At the RPBE on r2SCAN geometries level, vanadium diffusion via vacancies in Al3Ru2 in No. 139 (substituting for Ru, as a complex with a vacant Ru site) (remark: not checked against measurements) shows a solute-vacancy binding energy (positive if they attract) of 0.16 eV. According to r2SCAN+rVV10//rev-vdW-DF2, Ti(N(CH3)2)2Cl2 adsorbed on Al-terminated Al3Ti(110) precovered with 17.1 Al per nm² (simulation cell of 1.4 nm² in the surface plane) (remark: the same calculation in rev-vdW-DF2 missed its lab check on clean surfaces) has an adsorption energy (negative if bound) of -0.79 eV and a change in adsorption energy from the clean surface (positive if weaker) of 1.52 eV.